| Compound | Symmetry | System | Method | Remark | Result | experimental value |
|---|---|---|---|---|---|---|
| Ti2NiAl | I4/mmm | neutral Al vacancy, 32-atom cell, from the pure elements | optPBE-vdW | doubtful: it includes the strain energy of another functional's geometry | ΔEf 3.07 eV | - |
| K2PbZrTe4 | #10 | neutral Pb antisite on the Te site (Pb_Te) (next to 3 K, 1 Pb and 2 Zr), 32-atom simulation cell, with respect to the elemental phases | r2SCAN | - | ΔEf 2.84 eV | - |
| Ba2H3I | #164 | - | WC | doubtful: it includes the strain energy of another functional's geometry | heat of formation -0.97 eV atom⁻¹ | - |
| Cu2GeSe3 | #36 | - | LDA+U | - | calculated Eg 0.18 eV | Cu2GeSe3 (Imm2): band gap = 0.8 eV (thermal gap) |